Calculated properties

According to r²SCAN + SOC, Cs3GaSe3 [P21/c] has a magnitude of the valence-band spin splitting of 0.00 meV, an α (VB spin splitting) of 0.00 eV Å, a spin splitting of the conduction band of 0.00 meV and a spin-splitting parameter α of the conduction band of 0.00 eV Å.